Computed values

DFT (PBE) run on trigonal CoNiPI (P3m1) finished: formation energy = 0.01 eV per atom
DFT-LDA run on orthorhombic Cr2O5 (Pmmn) (remark: doubtful: it relaxed to a cell whose proportions differ from the given one's by over 8%) finished: formation energy = -2.18 eV per atom